| formula | symmetry | method | remark | result |
|---|---|---|---|---|
| LiI(100) [Fm-3m]/Rh2S3(100) [Pbcn] interface | - | r²SCAN+rVV10 | - | interfacial work of separation 0.832 J/m²; shortest distance across the interface 2.46 Å; interface dipole -1.20 eV |
| Pnma MoO3(100) on I41/amd Mg2NF(001) | - | r²SCAN+rVV10 | - | interfacial work of separation 0.913 J/m²; shortest distance across the interface 2.06 Å; interface dipole 2.92 eV |
| Na on SiGe(110) | - | r2SCAN | - | specific interfacial energy 0.270 J/m² |
| Li2S(111) [Fm-3m]/CaZn2P2(0001) [P-3m1] interface | - | r²SCAN+rVV10 | - | interfacial work of separation 1.04 J/m²; shortest distance across the interface 2.45 Å; interface dipole -2.42 eV |
| Ge2Si2O7 | C2/c | r2SCAN | - | formation energy -2.32 eV atom⁻¹ |
| Ir3Ti on amorphous HfO2 | - | r2SCAN | a learned potential made the glass; this method failed a lab check: effective work function on HfO₂ | Φ_m,eff 4.42 eV |
| HfTe2(0001) [P-3m1]/Al2O3(0001) [R-3c] interface | - | r²SCAN+rVV10 | this method failed a lab check: work of separation | interfacial work of separation 0.383 J/m² |
| Tb on BeTe(001) | - | r²SCAN with HSE06 band edges | this method failed a lab check: a barrier's change between two contacts on one III–V crystal; this method failed a lab check: a barrier's change between two nitrides or other such compounds on Si or Ge; 4f levels left out | electron Schottky barrier 1.15 eV; hole Schottky barrier 1.26 eV |
| In0.625Ga0.375As/GaAs0.0625Sb0.9375 heterostructure grown on InP(001) | - | HSE06 with spin–orbit coupling | - | conduction band offset (GaAs0.0625Sb0.9375 relative to In0.625Ga0.375As) 0.907 eV; valence band offset (In0.625Ga0.375As relative to GaAs0.0625Sb0.9375) -0.754 eV; theoretical bandgap of In0.625Ga0.375As 0.536 eV; theoretical bandgap of GaAs0.0625Sb0.9375 0.688 eV |
| MgCl2(0001) [P-3m1] on top of PtS(100) [P42/mmc] | - | r²SCAN+rVV10 with HSE06 band edges | - | valence band offset (MgCl2 relative to PtS) -4.87 eV; conduction band offset (MgCl2 relative to PtS) 0.562 eV |
| HoCoNi2B2 | Cmmm | LDA | - | bulk elastic modulus 234 GPa |
| Ti4Ta9V5Ge6C12 | P3m1 | r2SCAN | - | energy above the convex hull of competing phases 17 meV/atom; density of states at the Fermi energy 0.42 per eV per atom |
| TiSi(210) [Pnma]/HfO2(10-1) [P21/c] interface, lattice match 2 | - | r²SCAN+rVV10 | - | shortest distance across the interface 1.79 Å; interface dipole 0.960 eV |
| Th3SnO4 | P4/mmm | PBEsol | - | net spin moment 0.00 μB per atom |
| CaF2(111) [Fm-3m] on top of Sr2NBr(0001) [R-3m] | - | r²SCAN+rVV10 with HSE06 band edges | - | valence band offset (CaF2 relative to Sr2NBr) -6.71 eV; conduction band offset (CaF2 relative to Sr2NBr) -0.100 eV |
| CaMg2N2(10-11) [P-3m1]/CdCN2(01-12) [R-3m] interface | - | r²SCAN+rVV10 | - | interfacial work of separation 1.05 J/m²; shortest distance across the interface 2.16 Å; interface dipole -1.09 eV |